Computed values

Crystal, Space group, Case, Theory, Result, lab value
NbNi₁₄Al, No. 123, -, r²SCAN, Nb 4d contribution to N(EF) in states per eV per Nb atom 0.39; Ni 3d contribution to N(EF) in states per eV per Ni atom 1.07; Al 3p contribution to N(EF) in states per eV per Al atom 0.19, -
Ba2Lu(BO3)2Cl, P21/m, -, r²SCAN, calculated direct band gap 4.87 eV, -
Rh₃Al₅, No. 65, -, r²SCAN, Rh 4d contribution to N(EF) in states per eV per Rh atom 0.45; Al 3p contribution to N(EF) in states per eV per Al atom 0.23, -
KSnVSe₄, No. 6, -, r²SCAN+rVV10, V/N 27.9 Å³ per atom, -
vanadium tetrafluoride, No. 53, -, r²SCAN+U+rVV10, density-of-states mass md* for holes 18 m₀; valence-band effective DOS at 300 K 1.9e+21 per cm³; E(VB) − E(VB−1) in the spin channel of the valence-band maximum 2.17 eV, -
PtIr₅S₈, No. 216, 193Ir Mössbauer effect, r²SCAN, mean IS (vs. metallic Ir) -0.49 mm/s, -
Y₃Pd₂Zn₄, No. 12, -, r²SCAN, shortest Zn–Zn distance 2.50 Å; nearest-neighbour bond length d(Pd–Zn) 2.57 Å; nearest-neighbour bond length d(Y–Pd) 3.00 Å, -
OsC₆N₄H₈Cl₄, No. 2, -, r²SCAN+rVV10, net magnetization 0.00 Bohr magnetons per atom, -
SrMg5In6, Cmmm, -, r²SCAN, formation energy per atom -0.19 eV atom⁻¹, -
K₂Ca₃Cl₈, No. 12, -, r²SCAN+rVV10, hole effective mass along b 4.0 m₀; hole effective mass at 2° from the c axis 14 m₀; mh at 2° to the (100) plane normal 41 m₀, -
β-molybdenum disilicide, No. 180, -, r²SCAN shifted to the HSE06 gap, refractive index n (λ → ∞) 4.77; ion-clamped dielectric constant 22.8; index of refraction at 589 nm 6.18; static electronic birefringence 0.222; optical birefringence at 589 nm 1.153; optical absorption edge at 1 μm⁻¹ (direct transitions only) 1.26 eV, "MoSi2 (C11b, I4/mmm): refractive index 4.744 (single crystal, at 619.9 nm, in the basal plane, ellipsometry)"
Hf2Co4Ga3, C2/m, -, r²SCAN, elastic stiffness constant C11 258 GPa; elastic stiffness constant C12 105 GPa; elastic stiffness constant C13 79.0 GPa; elastic stiffness constant C22 277 GPa; elastic stiffness constant C23 76.5 GPa; elastic stiffness constant C33 286 GPa, -
Na₂BaCeCl₈, No. 10, -, r²SCAN+rVV10, mean Na Bader volume 10.0 Å^3; mean Ba Bader volume 25.7 Å^3; mean Ce Bader volume 17.9 Å^3; mean Cl Bader volume 31.6 Å^3, -
NaYMgCl₆, No. 163, -, r²SCAN+rVV10, mean Na Bader volume 9.5 Å^3; mean Y Bader volume 13.8 Å^3; mean Mg Bader volume 5.5 Å^3; mean Cl Bader volume 32.6 Å^3, -
HfCuAgZn, F-43m, -, r²SCAN, "abs. cross section per particle volume (small sphere in water, 400–700 nm) 19 μm²/μm³; abs. cross section per particle volume (small sphere in water, 700–1350 nm) 5.8 μm²/μm³", -
Y₂Co₂Ru, No. 15, -, r²SCAN, elastic stiffness constant C44 41.8 GPa; elastic stiffness constant C55 50.4 GPa; elastic stiffness constant C66 29.6 GPa; elastic stiffness constant C15 -18.2 GPa; elastic stiffness constant C25 9.7 GPa; elastic stiffness constant C35 -11.3 GPa, -
ScUCl₆, No. 12, -, r²SCAN+rVV10, energy above the ground-state hull 89 meV atom⁻¹; atomisation energy per atom 4.61 eV atom⁻¹; crystallographic density Dx 3.73 g/cc; SOC-corrected formation energy -2.324 eV atom⁻¹, -
CsNa₂NpF₆, No. 146, -, HSE, calculated direct band gap 3.33 eV, -
LiPd2Sn2, P-3m1, -, r²SCAN, mean Li Bader volume 3.5 Å^3; mean Pd Bader volume 22.6 Å^3; mean Sn Bader volume 22.7 Å^3, -
CuMnOSe, No. 129, -, r²SCAN, mean Cu Bader volume 11.3 Å^3; mean Mn Bader volume 14.3 Å^3; mean O Bader volume 13.2 Å^3; mean Se Bader volume 30.2 Å^3, -
CeMg₂TiN₄, No. 31, -, r²SCAN, n(Ce 5d) per atom summed over filled states 1.9; mean energy of the filled cerium 5d states measured from the valence band edge -2.65 eV; n(Ce 4f) per atom summed over filled states 0.9; mean energy of the filled cerium 4f states measured from the valence band edge -1.22 eV; n(Ti 3d) per atom summed over filled states 2.3; mean energy of the filled titanium 3d states measured from the valence band edge -2.28 eV, -
LiTl2PSe4, I-4, -, HSE, calculated direct band gap 2.25 eV; calculated electronic band gap Eg with SOC included 2.05 eV; calculated minimum direct band gap with spin-orbit coupling 2.17 eV, -
RbInS₂, No. 140, -, r²SCAN+rVV10, electron density-of-states effective mass 0.32 m₀; Nc at 300 K 4.6e+18 per cm³; energy separation between the two lowest conduction bands 1.42 eV; effective hole mass 1.3 m₀; density-of-states mass md* for holes 2.9 m₀; valence-band effective DOS at 300 K 1.2e+20 per cm³, -
Ti3PtBe8, R3m, -, r²SCAN, ρλ product along the least favorable axis 86.9 ×10⁻¹⁶ Ω m², -